Simulation summary

compound	symmetry	method	bulk modulus [GPa]
AlSiCN	Pmm2	r2SCAN+rVV10	217